DFT results

Compound & Space group & System & Method & Remark & E$_{vac}$ − E$_{VBM}$ [eV] \\
\hline
CsCdAuS2 & Cmme & (010) surface, ending in half a plane of Cs over S, from the bulk band edges & HSE06 hybrid DFT & - & 3.13 \\
(310)-oriented CuSe$_2$O$_5$ surface & No. 15 & Se (out of SeO$_2$) termination above 3 O, 2 O (out of SeO$_2$) and Cu$_2$Se$_2$, from the bulk band edges & r2SCAN+rVV10 & - & 5.89 \\
(001)-oriented orthorhombic antiperovskite Ca$_3$GeO surface & No. 62 & 2 Ca termination above Ca, from the bulk band edges & HSE06 hybrid DFT & The ionisation energy lies outside the usual range, so it may be wrong & 1.84 \\
(111)-oriented Cr$_4$GeS$_8$ surface & No. 216 & Cr termination above 4 S, from the bulk band edges & HSE06 hybrid DFT & - & 5.08 \\
(0001)-oriented Bi$_2$Se$_2$S surface & No. 166 & Se termination above Bi, from the bulk band edges & r2SCAN+rVV10 & - & 5.72 \\
Ca4(CN2)N2 & Pnma & (101) surface, ending in Ca over N, N (out of CN), Ca, C (out of CN) and N, from the bulk band edges & HSE06 hybrid DFT & - & 3.16 \\
(130)-oriented Ba$_3$Sb$_4$ surface & No. 43 & half a plane of Sb termination above half a plane of Sb, 2.5 Ba (out of 3 Ba) and Sb, from the bulk band edges & HSE06 hybrid DFT & - & 3.53 \\
(001)-oriented orthorhombic BaSi$_2$ surface & - & Ba termination above 2 Si, from the bulk band edges & r2SCAN meta-GGA & - & 3.06 \\